With HSE06 on r²SCAN+rVV10 geometries, we obtain for an m-ZrO2 (010) slab in vacuum (P21/c, 6 cation layers) (with 1 × (O replaced by NH) on each face per 27 Å² cell) (remark: not checked against measurements; sensitive to the arrangement of H) a magnitude of the vacuum potential step across the slab of 0.00 eV and an IE shift vs. bare film (from bulk E_v, avg. of both faces) of -1.11 eV.
With r²SCAN+rVV10, we obtain for a slab model of the orthorhombic Pbcn HfO2 (100) surface (free-standing, 6 cation layers) (indexed on a 4.9 × 5.7 × 5.2 Å cell, with 1 H2O taken up on each face per 30 Å² cell) (remark: not checked against measurements; sensitive to the arrangement of H) a magnitude of the vacuum potential step across the slab of 0.00 eV and an IE shift vs. bare film (from bulk E_v, avg. of both faces) of -0.61 eV.
Calculations on an m-Hf0.5Zr0.5O2 (-101) slab in vacuum (P21/c, 8 cation layers) (Hf and Zr in alternate planes, with 3 HCl taken up on each face per 35 Å² cell) with r²SCAN+rVV10 (remark: not checked against measurements; sensitive to the arrangement of H) yield a magnitude of the vacuum potential step across the slab of 0.01 eV and an IE shift vs. bare film (from bulk E_v, avg. of both faces) of 1.74 eV.
Calculations on a free-standing (112) film of 6 cation layers cut from anatase (I41/amd) TiO2 (with 1 H2O taken up on each face per 29 Å² cell) with PBEsol on r²SCAN+rVV10 geometries (remark: not checked against measurements; sensitive to the arrangement of H) yield a magnitude of the vacuum potential step across the slab of 0.00 eV.
With LDA on r²SCAN+rVV10 geometries, we obtain for a free-standing (100) film of 6 cation layers cut from θ (C2/m) Al2O3 (indexed on a 11.8 × 2.9 × 5.6 Å cell, 2×1 cell, with 2 HF taken up on each face per 33 Å² cell) (remark: not checked against measurements; sensitive to the arrangement of H) a magnitude of the vacuum potential step across the slab of 0.00 eV.